{"compound": "H interstitial in amorphous InGaZnO4", "system": "simulation cell of 168 atoms, sample ID 7, Fermi level at the conduction band bottom, energies vs. ½H2", "method": "HSE06", "remark": "a learned potential made the glass; not checked against measurements; includes a lasting rearrangement of the glass", "formation energy at the most stable site (charge -1, as a hydroxyl beside two trapped electrons) [eV]": -0.02}